formula  case  method  remark  result
wurtzite Al0.67Sc0.33N alloyed with Y at 8.33% of the cation sites  (0001) film at +3% biaxial strain, one quasi-random Al28Sc16Y4N48 cell, lowest unconstrained path found for polarization reversal in 48 formula units  HSE06 on r2SCAN+rVV10 geometries  not checked against measurements  switching barrier 30.9 meV per formula unit
isolated slab with 2 metal-atom layers built from bulk P21/c ZrO2 in the (010) orientation  bare  LDA on r2SCAN+rVV10 geometries  not checked against measurements; it may have no barrier to the lower form; only metastable  surface energy (mean of both faces) 2.2 J/m²; energy relative to the bulk monoclinic (P21/c) phase 1880.8 meV per cation; magnitude of the difference between its faces' vacuum levels 0.06 eV
the gas-phase reaction InMe2(NEtMe) → InMe(NEtMe) + Me  -  a collision-limit estimate on CCSD(T)//PBE0-D3(BJ)  not checked against measurements  log10 of an upper bound on the high-pressure rate constant in s⁻¹ (200 °C) -11.6; log10 of an upper bound on the high-pressure rate constant in s⁻¹ (300 °C) -6.4; log10 of an upper bound on the high-pressure rate constant in s⁻¹ (400 °C) -2.8
amorphous MoO3 with 4.1 OH per nm² (a model of molybdenum's native oxide)  reaction [C2H5O]* + MoCl5 → Cl* + [C2H5O]MoCl4 at a full inhibitor layer of ethanol (bound by EtOH + OH* → C2H5O* + H2O; 3.4 per nm²), 1.46 nm² cell, gas at 10 Pa  transition-state theory on rev-vdW-DF2//r2SCAN+rVV10  not checked against measurements; from a constrained structure, not a true saddle; in the adsorbed product the ligand only bridges to the surface; one patch of a glass that a learned potential made; the products lie above the transition state; with estimated vibrations  log10 of the net rate per site in s⁻¹, ignoring competing reactions (250 °C) 3.9; log10 of the net rate per site in s⁻¹, ignoring competing reactions (400 °C) 3.1; log10 of the net rate per site in s⁻¹, ignoring competing reactions (550 °C) 2.6
hydroxylated monoclinic HfO2(-111) with terminal and bridging OH densities of 2.3 and 2.3 nm⁻² respectively  band of the skeletal bend at C bonded to two C and N (mixed with the skeletal bend at CH bonded to two C; skeletal bend at Hf bonded to N and six O; the 3rd highest in wavenumber of 4 such; one mode per cell) at the reacting site after the step OH* + aniline → NHPh* + H2O, 1.3 nm² cell  rev-vdW-DF2  not checked against measurements; the product may have lower forms  infrared intensity (per cell, field normal to the surface) 0.6 km/mol
oxygen interstitial (O_i) in amorphous In-Ga oxide with In:Ga = 1:2  at a site where it rests at charge 0 as a peroxide ion, with O bonded to Ga at 1.90 Å, Ga at 2.05 Å, and O bonded to Ga at 1.97 Å, Ga at 2.01 Å, Fermi level at the conduction band minimum, against ½O2  r2SCAN  a learned potential made the glass; not checked against measurements, and a related check on crystals missed; one site in one model; includes a lasting rearrangement of the glass  formation energy (charge 0) 1.09 eV
octafluorocyclobutane adsorbed on Si(100)-(2×1), with one F on each dimer atom  coverage 0.85 per nm², intact  r2SCAN+rVV10  -  deformation energy of the surface 0.03 eV; deformation energy of the adsorbate 0.02 eV; interaction energy of the deformed adsorbate and surface -0.46 eV; nonlocal dispersion term of the adsorption energy -0.31 eV
reaction Ru(tmm)(CO)3* → Ru(tmm)(CO)2* + CO* on Ru(0001) precovered with 3.1 tmm per nm²  1.59 nm² cell, tmm: trimethylenemethane  RPBE//rev-vdW-DF2  getting through the layer probably has a higher barrier; the reactant is unbound in this method, so this means little  activation barrier from the adsorbed reactant 3.66 eV